Computed values

melt-quenched amorphous TiO₂–Ta₂O₅–PbO (77.9 mol% TiO₂, 16.3 mol% Ta₂O₅, 5.8 mol% PbO) by r2SCAN+rVV10 (remark: a learned potential made the glass) => specific heat capacity in the harmonic approximation at 100 K 0.175 J g⁻¹ K⁻¹, specific heat capacity in the harmonic approximation at 150 K 0.271 J g⁻¹ K⁻¹, specific heat capacity in the harmonic approximation at 200 K 0.347 J g⁻¹ K⁻¹, specific heat capacity in the harmonic approximation at 250 K 0.405 J g⁻¹ K⁻¹, specific heat capacity in the harmonic approximation at 300 K 0.448 J g⁻¹ K⁻¹, specific heat capacity in the harmonic approximation at 400 K 0.504 J g⁻¹ K⁻¹